| Crystal | Space group | experimental value | Theory | Remark | Volumetric mass density [g cm⁻³] |
|---|---|---|---|---|---|
| MgTaVO6 | No. 102 | - | r²SCAN | - | 6.11 |
| C15 Laves phase CeIr2 | - | - | r²SCAN | - | 16 |
| BaBiS2F | No. 129 | - | r2SCAN+rVV10 | - | 5.83 |
| Bi3OTe3 | No. 176 | - | r2SCAN+rVV10 | - | 7.51 |
| BiMn6O8(PO4) | F-43m | - | r2SCAN+U | - | 5.53 |
| Pr4Bi3 | No. 220 | - | r2SCAN+rVV10 | - | 8.61 |
| BaNi2SnSb | No. 129 | - | r²SCAN | - | 7.52 |
| SnMoF5 | No. 15 | - | r2SCAN+U | - | 4.83 |
| MgIrAs | No. 189 | - | r²SCAN | - | 10.1 |
| Bi4MgS7 | No. 8 | - | r2SCAN+rVV10 | - | 6.11 |
| Ca3Ru2O7 | No. 36 | - | r²SCAN | - | 4.97 |
| ZrMo2O8 | No. 164 | ZrMo2O8 (monoclinic, C2/c): density = 4.771 g/cm³ (powder, X-ray density, X-ray diffraction) | r2SCAN+rVV10 | - | 4.07 |
| KY(NH2)4 | C2/c | - | r²SCAN | - | 2.08 |
| NaCu3Te2 | No. 166 | - | r²SCAN | elastically unstable | 6.29 |
| PbZrF6 | Cmme | density = 5.9 g/cm³ | r²SCAN | - | 6.07 |
| CaFeO3 | No. 167 | - | r2SCAN+U | - | 4.46 |
| LiTaO3 | No. 12 | LiTaO3 (R3c): density = 7450 kg/m³ (single crystal, trigonal 3m) | r²SCAN | - | 6.54 |
| Ag7Se2S2 | No. 8 | - | r²SCAN | - | 6.97 |
| Fe5Al3 | Cmmm | - | r²SCAN | elastically unstable | 5.96 |
| CaGa6Al2 | No. 71 | - | r²SCAN | - | 4.85 |
| ScZrS | No. 129 | - | r²SCAN | - | 4.64 |
| Ba2MoF8 | No. 12 | - | r2SCAN+U | - | 4.31 |
| BaInSe2 | No. 14 | - | r2SCAN+rVV10 | - | 5.07 |
| γ-Sr3WO6 | - | - | r²SCAN | - | 6.29 |